Simulation summary

crystal & symmetry & method & intraband plasma energy ħω_p [eV] \\
\hline
Ba$_2$Rh$_3$Ir & R-3m & r2SCAN, from the optical spectrum & 3.98 \\
tetragonal germanium phosphide & I4mm & r2SCAN, from the optical spectrum & 8.24 \\
Li$_2$Ti$_2$CO$_2$ & R-3m & r2SCAN+rVV10, from the optical spectrum & 4.13 \\
calcium diantimonide & P2$_1$/m & r2SCAN, from the optical spectrum & 1.88 \\